First-principles data

pair of neutral Pd atoms in vacuum, ΔE = E_pair − ΣE_atom, lowest electronic state identified; scalar-relativistic ωB97M-V (remark: not checked against measurements); energy relative to the separated atoms at R = 0.35 Å 8369.1 eV; energy relative to the separated atoms at R = 0.4 Å 5734.3 eV; energy relative to the separated atoms at R = 0.45 Å 4097.6 eV; energy relative to the separated atoms at R = 0.5 Å 3028.3 eV; energy relative to the separated atoms at R = 0.6 Å 1728.0 eV; energy relative to the separated atoms at R = 0.7 Å 992.2 eV